wolframite-type scandium orthoniobate (No. 13) by r2SCAN+rVV10 (remark: without LO-TO splitting) → top zone-centre optical mode 826 cm⁻¹
Ba3Lu4(PO4)6 (P21) by r2SCAN meta-GGA (remark: without LO-TO splitting) → top zone-centre optical mode 1174 cm⁻¹